DFT results

[HLE17] BiSeBr in P3m1, sheet, 4 layers: hole effective mass (harmonic mean over directions) = 1.579 m₀
[rVV10] Sn3S5Se in P31m, #157: hole effective mass (harmonic mean over directions) = 0.663 m₀